DFT results

compound; symmetry; functional; shortest Sr–Au bond length [Å]; shortest Sr–Pt bond length [Å]
AuPt2Sr8; C2/m; r2SCAN meta-GGA; 3.04; 3.05